Simulation summary

## V2Pd9Te (space group P4/mmm)
r2SCAN results
V_zz at the V nucleus: -2.84 ×10²¹ V/m²
V quadrupolar asymmetry parameter η_Q: 0.00
unsigned quadrupole coupling constant (QCC) of V: 3.58 MHz
V NQR frequency ν_NQR (highest line): 0.766 MHz
V_zz at the Te nucleus: 4.53 ×10²¹ V/m²
Te quadrupolar asymmetry parameter η_Q: 0.00

## Cr2MnAl (space group P4mm)
r2SCAN results
unsigned quadrupole coupling constant (QCC) of Al: 2.14 MHz
Al NQR frequency ν_NQR (highest line): 0.643 MHz

## RuIr (space group P-6m2)
r2SCAN results
interband imaginary permittivity ε″ at 3 eV: 30
interband imaginary permittivity ε″ at 5 eV: 9.3

## Ta4VRu3 (space group Pmmm), Mössbauer hyperfine parameters of 99Ru
r2SCAN results
⟨δ⟩ relative to Ru metal: 0.02 mm/s

## CoBe2 (space group Cmcm)
r2SCAN results
bare Drude plasma energy: 4.90 eV
smallest principal Drude plasma energy ħω_p: 3.82 eV
lowest plasmon energy: 22.56 eV
solar absorptance of an opaque sample: 44 %
VLT (10 nm film): 24 %
bandwidth of hyperbolic dispersion: 0.00 eV

## In5Ga5Sn (space group P-6m2)
r2SCAN results
mean Bader basin volume V_Bader of In: 25.5 Å3
mean Bader basin volume V_Bader of Ga: 19.6 Å3
mean Bader basin volume V_Bader of Sn: 30.4 Å3

## TlCuHg2F8 (space group P-1)
r2SCAN results
shortest Cu–F bond length: 1.89 Å
shortest Hg–F bond length: 2.26 Å
shortest Tl–F bond length: 2.30 Å

## Ra4Mn3CmO12 (space group R-3m)
r2SCAN+U results
DOS at the Fermi level (SOC included): 0.15 per eV per atom